Simulation summary

- YbCuSb2 in P4/nmm, (101) surface, 11.7 Å film: r²SCAN (remark: doubtful) surface energy 0.67 J/m2
- SrAu3Sn2 in C2/m, (001) surface, 13.2 Å film: r²SCAN surface energy 0.61 J/m2
- tetragonal Sr<sub>2</sub>TiO<sub>3</sub>F<sub>2</sub> in P4/nmm, (100) slab, 5.6 Å film: r2SCAN+D3(BJ) surface energy 1.01 J/m2
- orthorhombic ZrSSe in Pnma, (010) slab, 3.8 Å film: HSE06 surface energy 0.44 J/m2
- CoNi4Cu in P4/mmm, (101) surface, 7.2 Å film: PBEsol surface energy 2.58 J/m2
- tetragonal MoP in I4<sub>1</sub>md, (110) slab, 5.6 Å film: BEEF-vdW (remark: doubtful: it includes the strain energy of another functional's geometry) surface energy 2.06 J/m2
- trigonal AlGeO<sub>3</sub> in P-31m, (10-10) slab, 4.2 Å film: MACE-MPA-0 (machine-learned potential) surface energy 1.10 J/m2
- orthorhombic Cs<sub>3</sub>AgF<sub>4</sub> in Immm, (100) slab, 4.0 Å film: HSE06 surface energy 0.12 J/m2
- orthorhombic RuCo<sub>2</sub>Ni<sub>2</sub>Al<sub>5</sub> in Amm2, (010) slab, 6.0 Å film: HSE06 (remark: doubtful: it includes the strain energy of another functional's geometry) surface energy 2.04 J/m2
- TaV5W4 in P4/mmm, (101) surface, 9.0 Å film: r²SCAN surface energy 3.36 J/m2
- tetragonal BaPdP in I4<sub>1</sub>md, (100) slab, 6.6 Å film: WC (remark: doubtful: it includes the strain energy of another functional's geometry) surface energy 1.05 J/m2
- monoclinic TiSnS<sub>4</sub> in P2<sub>1</sub>/c, (010) slab, 9.2 Å film: r²SCAN surface energy -0.19 J/m2
- tetragonal Mg<sub>3</sub>AgCu<sub>2</sub> in P4/mmm, (110) slab, 6.6 Å film: HSE06 (remark: doubtful: it includes the strain energy of another functional's geometry) surface energy 0.98 J/m2
- LaSb in P4/mmm, (110) surface, 17.5 Å film: LDA (remark: doubtful: it includes the strain energy of another functional's geometry) surface energy 0.86 J/m2
- rhombohedral Mg<sub>2</sub>InN in R-3m, (11-20) slab, 9.6 Å film: HSE06 (remark: doubtful: it includes the strain energy of another functional's geometry) surface energy 1.21 J/m2
- tetragonal CaMgYZn in P4mm, (110) slab, 10.1 Å film: PBEsol surface energy 0.85 J/m2
- orthorhombic SrMgGe<sub>3</sub> in Cmcm, (110) slab, 8.5 Å film: PBEsol surface energy 0.82 J/m2
- Sc2Ir3Ga in P-3m1, (10-10) surface, 11.5 Å film: OFR2 (remark: doubtful: it includes the strain energy of another functional's geometry) surface energy 2.24 J/m2
- rhombohedral CaMgSc<sub>2</sub>Zn<sub>4</sub> in R-3m, (10-10) slab, 5.4 Å film: PBEsol surface energy 1.04 J/m2
- tetragonal PtCu in I4<sub>1</sub>/amd, (001) slab, 9.5 Å film: WC (remark: doubtful: it includes the strain energy of another functional's geometry) surface energy 2.10 J/m2
- tetragonal LaHf<sub>2</sub>Ir<sub>2</sub> in I4/mmm, (100) slab, 4.5 Å film: HSE06 (remark: doubtful: it includes the strain energy of another functional's geometry) surface energy 1.57 J/m2
- monoclinic Nb<sub>2</sub>W<sub>2</sub>Mo<sub>3</sub> in C2/m, (100) slab, 9.9 Å film: vdW-DF-cx (remark: doubtful: it includes the strain energy of another functional's geometry) surface energy 3.64 J/m2
- monoclinic AgSbSe<sub>3</sub> in C2/m, (100) slab, 6.8 Å film: LDA (remark: doubtful: it includes the strain energy of another functional's geometry) surface energy 0.26 J/m2
- HfNbWC3 in P3m1, (11-20) surface, 9.5 Å film: PET-MAD-S 1.6 (machine-learned potential) surface energy 3.24 J/m2
- orthorhombic RuRhPtAl<sub>3</sub> in Amm2, (010) slab, 4.2 Å film: HSE06 (remark: doubtful: it includes the strain energy of another functional's geometry) surface energy 2.30 J/m2
- Mg2IrSi2 in P4/mbm, (100) surface, 12.4 Å film: HSE06 (remark: doubtful: it includes the strain energy of another functional's geometry) surface energy 1.81 J/m2
- tetragonal MgMnAu<sub>2</sub> in P4/mmm, (110) slab, 4.5 Å film: PBEsol+SOC surface energy 1.13 J/m2
- trigonal Ca<sub>6</sub>Sn<sub>2</sub>O in P-3m1, (10-10) slab, 11.9 Å film: r2SCAN+D3(BJ)-ATM surface energy 0.96 J/m2
- monoclinic Y<sub>6</sub>P<sub>5</sub>As in C2/m, (010) slab, 6.0 Å film: GAM (remark: doubtful: it includes the strain energy of another functional's geometry) surface energy 1.50 J/m2
- trigonal ordered In<sub>0.25</sub>Al<sub>0.75</sub>P<sub>0.25</sub>As<sub>0.75</sub> in P3m1, (11-20) slab, 6.1 Å film: N12 (remark: doubtful: it includes the strain energy of another functional's geometry) surface energy 0.60 J/m2
- tetragonal TiNi<sub>4</sub>P<sub>2</sub> in P4<sub>2</sub>/mnm, (001) slab, 8.8 Å film: SOGGA (remark: doubtful: it includes the strain energy of another functional's geometry) surface energy 2.38 J/m2
- tetragonal Ti<sub>4</sub>MoC<sub>4</sub> in I4/m, (001) slab, 6.5 Å film: r²SCAN surface energy 1.81 J/m2